TaPt₂S₃Se₃ (P3m1, trigonal) / r²SCAN+rVV10 / mean density of states in a window of roughly ±0.4 eV centred on EF 0.231 states/eV per atom
V₂GaC (R3m, rhombohedral) / MACE-MPA-0 (machine-learned potential) / compression modulus 163 GPa
SbTe₅ (P2/m, monoclinic), Sn-on-Sb substitution (Sn_Sb), 1 in 4 / PET-OMat-S (machine-learned potential) / substitution energy -0.26 eV
La₃Rh₂NiSn₃ (10-10) (P-62m, hexagonal), 19.4 Å film / DFT (LDA) / electron work function 2.93 eV
SrRh4Si3 (P4/mmm), neutral Si-on-Rh antisite, 32-atom cell / DFT (r2SCAN) / average displacement of first-nearest-neighbor atoms away from the defect site 0.177 Å / maximum host-atom displacement 0.256 Å
NbAu₂ (P6/mmm, hexagonal), Ge-on-Au substitution (Ge_Au), 1 in 18 / v2-sregTM / mean density of states in a window of roughly ±0.4 eV centred on EF 0.580 states/eV per atom
ScBiSe (110) (P4/nmm, tetragonal), 10.8 Å film / r²SCAN+SOC / calculated Eg 0.00 eV
CuInGa3 (P21/m), (010) surface, 7.8 Å film / hybrid DFT (HSE06) (remark: doubtful: it includes the strain energy of another functional's geometry) / surface energy σ 0.67 J/m²
KBe₄As₃ (P4/mmm, tetragonal), neutral As vacancy (V_As) (8-fold site), 32-atom cell / DFT (r2SCAN) / max. atomic spin moment ms 0.041 μB
BaInP (100) (Pnma, orthorhombic), 15.2 Å film / hybrid DFT (HSE06) / calculated Eg 0.00 eV
Ti₄FeNi (P4/mmm, tetragonal) / PET-OMat-S (machine-learned potential) / frequency of the lowest Γ-point optical mode (negative values denote imaginary frequencies) 100.1 cm^-1
YCuPbS₃ (Pnma, orthorhombic), Sb-on-Pb substitution (Sb_Pb), 1 in 8 / hybrid DFT (HSE06) / net spin magnetisation per cell 1 μB / max. atomic spin moment ms 0.374 μB
calcium monophosphide (P-62m, hexagonal), Sb-on-P substitution (Sb_P) (site 2 of 2), 1 in 36 / DFT (r2SCAN) / substitution energy 0.81 eV
La₃Ru₂Zn₉ (C2/m, monoclinic), Ca-on-La substitution (Ca_La) (17-fold site), 1 in 6 / hybrid DFT (HSE06) / mean density of states in a window of roughly ±0.4 eV centred on EF 0.512 states/eV per atom
CrN2 (P-6m2), (11-20) surface, 9.4 Å film / PBEsol+DMFT / largest long-lived d-shell local moment in the paramagnetic state 2.887 μB / highest instantaneous on-site magnetic moment of the d electrons 3.220 μB
Ta₃WS₇Se (Cm, monoclinic), neutral N interstitial defect (Nᵢ), 36-atom cell, from the pure elements / DFT (LDA) (remark: doubtful: it includes the strain energy of another functional's geometry) / energy of formation 0.63 eV